Computed values

- MgSc4Ag5 (space group P4/mmm), Zr substituting for Sc (site 2 of 2), 1 in 16: DFT (r2SCAN) energy of substitution 0.77 eV